We ran r2SCAN+U on SrCa<sub>15</sub>LaCu<sub>31</sub>O<sub>64</sub> (space group No. 1) and found that its magnetic moment per atom is 0.00 μB/atom. We ran DFT (r2SCAN) on La<sub>11</sub>Cr<sub>4</sub>ThN<sub>20</sub> (space group No. 75) and found that its bulk modulus is 125 GPa. We ran DFT (r2SCAN) on Ag<sub>3</sub>Cr<sub>4</sub>S<sub>8</sub> (space group No. 160) (remark: the magnetic order is undecided) and found that its magnetic moment per atom is 0.73 μB/atom. We ran DFT (r2SCAN) on KBa3Pb3Cl13 (space group R3) and found that its magnetic moment per atom is 0.00 μB/atom. We ran DFT (r2SCAN) on MgSc4Al6O16 (space group C2/m) and found that its elastic shear modulus is 82 GPa and its E-modulus is 209 GPa. When Zr<sub>2</sub>NiSi<sub>4</sub>SbTe (space group No. 129) is calculated with DFT (r2SCAN), the energy above the convex hull of competing phases is 13 meV/atom and the Fermi-level density of states is 0.19 per eV per atom. When the (311) facet of Li<sub>10</sub>RhIrPd<sub>8</sub>In<sub>12</sub> (space group No. 216) is calculated with r2SCAN+rVV10, the specific surface energy is 1.19 J/m^2. We ran r2SCAN+rVV10 on SrY<sub>2</sub>ThTe<sub>6</sub> (space group No. 12) and found that its bulk modulus is 27 GPa. We ran r2SCAN+rVV10 on BaYThSnNS (space group No. 129) and found that its elastic shear modulus is 31 GPa and its E-modulus is 81 GPa. We ran RPBE on the (111) facet of L12 Pt<sub>3</sub>Ag (space group No. 221) and found that its O adsorption energy (RPBE) is 1.44 eV, its RPBE-calculated adsorption energy E<sub>ads</sub> for OOH is 4.00 eV and its ΔE(*O) − ΔE(*OOH) (GGA-RPBE) is -2.57 eV. When the (10-11) surface of ThOs2P2 (space group P3221) is calculated with DFT (r2SCAN), the workfunction is 4.37 eV. We ran DFT (r2SCAN) on Ga<sub>4</sub>GeAs<sub>3</sub> (space group No. 215) and found that its elastic shear modulus is 24 GPa and its E-modulus is 63 GPa. We ran DFT (r2SCAN) on B2 LuIr (space group No. 221) and found that its density ρ is 16.43 g/cm³, its energy above the convex hull of competing phases is -99 meV/atom, its E<sub>coh</sub> is 6.74 eV/atom and its Fermi-level density of states is 0.31 per eV per atom. We ran r2SCAN+D4 on K2BaO2 (space group R-3m) and found that its bulk modulus is 13 GPa. We ran DFT (r2SCAN) on ZrTa2N (space group P4/nmm) and found that its density ρ is 12.59 g/cm³, its energy above the convex hull of competing phases is 36 meV/atom, its E<sub>coh</sub> is 7.54 eV/atom and its Fermi-level density of states is 0.62 per eV per atom. When AlNb(P<sub>2</sub>O<sub>7</sub>)<sub>2</sub> (space group No. 4) is calculated with DFT (r2SCAN), the magnetic moment per atom is 0.00 μB/atom. When the (11-20) facet of GaAl<sub>2</sub>Ge<sub>2</sub>As<sub>3</sub> (space group No. 160) is calculated with DFT (r2SCAN), the ionisation energy is 5.19 eV. We ran r2SCAN+rVV10 on Zr6Te5 (space group Amm2) and found that its magnetic moment per atom is 0.00 μB/atom. We ran hybrid DFT (HSE06) on BeIn<sub>2</sub>S<sub>4</sub> (space group No. 82) and found that its magnetic moment per atom is 0.00 μB/atom. When Cs2Li2Ge4Ta2O15 (space group R32) is calculated with DFT (r2SCAN), the formation energy is -2.27 eV/atom. We ran hybrid DFT (HSE06) on Dy<sub>2</sub>Ge<sub>3</sub>O<sub>9</sub> (space group No. 2) (remark: 4f levels left out) and found that its computed band gap is 5.15 eV. When Hf<sub>2</sub>AsN<sub>2</sub> (space group No. 12) is calculated with HSEsol, the formation energy is -1.50 eV/atom. We ran r2SCAN+U on CsBiWO<sub>6</sub> (space group No. 74) and found that its computed band gap is 1.80 eV. When La2SnS5 (space group Pbam) is calculated with r2SCAN+rVV10, the density ρ is 5.14 g/cm³, the energy above the convex hull of competing phases is -30 meV/atom and the E<sub>coh</sub> is 5.24 eV/atom. When CsNbWN4 (space group R-3m) is calculated with r2SCAN+rVV10, the magnetic moment per atom is 0.00 μB/atom. When the (01-15) surface of PtSnI6 (space group R-3) is calculated with r2SCAN+rVV10, the specific surface energy is 0.26 J/m^2. When Hf1 N10 Na1 Sc7 Ti1 (space group R3m, No. 160) is calculated with DFT (LDA), the cell volume per atom is 11.0 Å³ per atom. We ran DFT (r2SCAN) on KNb<sub>8</sub>O<sub>14</sub> (space group No. 55) (remark: the magnetic order is undecided) and found that its largest local moment is 0.06 Bohr magnetons, its volume magnetization μ<sub>0M</sub> is 0.04 T, its magnitude of the spin polarization at the Fermi level is 68 % and its energy of the lowest non-ferromagnetic order relative to the ferromagnetic state is 4 meV per magnetic atom. When ScMgCu4 (space group F-43m) is calculated with DFT (r2SCAN), the elastic shear modulus is 55 GPa and the E-modulus is 142 GPa. When ZnBeO2 (space group I-42d) is calculated with QSGW with the vertex, the vertex-corrected QSGW band gap is 6.20 eV and the minimum vertical gap E<sub>g</sub>,dir at the vertex-corrected QSGW level is 6.20 eV. When the (210) facet of B20 cobalt monosilicide (space group No. 198) (nonmagnetic calculation) is calculated with r2SCAN+rVV10, the workfunction is 4.94 eV. In the lab, CoSi (P213) shows a work function of 4.87 eV (polycrystal). We ran hybrid DFT (HSE06) on Cs<sub>2</sub>InGaO<sub>4</sub> (space group No. 82) and found that its computed band gap is 4.04 eV.